Simulation summary

formula & symmetry & system & functional & remark & energy of substitution [eV] \\
\hline
trigonal Ca1 F6 Mn1 & P312 & point defect Sr$_{Ca}$, on 1 of 6 sublattice sites & r2SCAN & - & -0.04 \\
monoclinic La1 Pt1 Sn2 & P2$_1$/m & point defect Bi$_{Sn}$ (site 1 of 3), on 1 of 16 sublattice sites & PBEsol & - & 0.48 \\
trigonal Hf4 S5 Se3 & P3m1 & point defect Nb$_{Hf}$ (site 2 of 4), on 1 of 12 sublattice sites & r2SCAN+rVV10 & - & 2.28 \\
Zr2InN & P63/mmc & Na substituting for Zr, 1 in 16 & MS-PBEl & doubtful: it includes the strain energy of another functional's geometry & 2.18 \\
tetragonal Ag3 Ba2 Ga1 Sn4 & P-4m2 & point defect In$_{Ag}$ (4-fold site), on 1 of 12 sublattice sites & r2SCAN & - & -0.36 \\
MgLa2Pd3As4 & P-4m2 & Li substituting for Mg, 1 in 4 & r2SCAN & - & -0.36 \\
disilicon tritelluride & - & point defect Al$_{Si}$ (4-fold site) in a sheet, on 1 of 16 sublattice sites & WC & doubtful: it includes the strain energy of another functional's geometry & -0.33 \\
BaCu2O2 & I41/amd & B substituting for Cu, 1 in 12 & PBEsol & - & -0.71 \\
Pd4AgZn5 & P4/mmm & Mg substituting for Ag, 1 in 4 & r2SCAN & doubtful: it includes the strain energy of another functional's geometry & -0.09 \\
orthorhombic Cu1 La2 S5 Sb1 & Ima2 & point defect Hg$_{Sb}$, on 1 of 4 sublattice sites & r2SCAN+SOC & doubtful: it includes the strain energy of another functional's geometry & 1.82 \\
rhombohedral Au1 In1 La1 Pd1 & R3m & point defect Li$_{Au}$, on 1 of 8 sublattice sites & PBEsol & - & 0.58 \\
orthorhombic Ir3 Pt1 Si4 Zr2 & C222 & point defect Hf$_{Zr}$, on 1 of 6 sublattice sites & PET-OMat-S (machine-learned potential) & - & 0.37 \\
tetragonal Al2 Ga1 Y1 & P4/mmm & point defect Tl$_{Al}$, on 1 of 16 sublattice sites & LDA & doubtful: it includes the strain energy of another functional's geometry & 0.51 \\
cubic Al2 Pd1 & Fm-3m & point defect Sc$_{Al}$, on 1 of 16 sublattice sites & PBEsol & - & 0.12 \\
orthorhombic SrSnO3 & Pnma & Lu substituting for Sr, 1 in 8 & r2SCAN+D3(BJ) & doubtful: it includes the strain energy of another functional's geometry & 0.18 \\
tetragonal Al3 Ru2 & I4/mmm & point defect W$_{Ru}$, on 1 of 10 sublattice sites & r2SCAN-L & doubtful: it includes the strain energy of another functional's geometry & 2.30 \\
monoclinic tritin tetroxide & P2$_1$/c & point defect Pt$_{Sn}$ (6-fold site), on 1 of 12 sublattice sites & LDA & doubtful: it includes the strain energy of another functional's geometry & 3.69 \\
rhombohedral Ir1 Ti3 Zr2 & R-3m & point defect Ta$_{Zr}$, on 1 of 8 sublattice sites & HSE06 & - & 0.19 \\
monoclinic Ba1 Cd2 Cs2 Se4 & C2/m & point defect S$_{Se}$ (3-fold site), on 1 of 12 sublattice sites & HSE06 & - & 0.10 \\
tetragonal Al3 As2 Cu1 Se2 & P-4m2 & point defect P$_{As}$, on 1 of 8 sublattice sites & MS0 & doubtful: it includes the strain energy of another functional's geometry & -0.33 \\
Cu4TeSe5 & Pmmn & I substituting for Se (next to 4 Cu), 1 in 20 & PBEsol & - & 0.16 \\
Pd3NiSi4 & Pm & Ga substituting for Si (site 2 of 4), 1 in 16 & MACE-MPA-0 (machine-learned potential) & - & -0.15 \\
tetragonal Ag2 Be1 Se4 Si1 & I-4 & point defect Co$_{Ag}$ (site 1 of 2), on 1 of 10 sublattice sites & PBEsol & - & 1.20 \\
trigonal Ga2 Hf1 N2 V3 & P3m1 & point defect O$_{N}$ (next to 3 Hf and 3 V), on 1 of 8 sublattice sites & LDA & doubtful: it includes the strain energy of another functional's geometry & -0.58 \\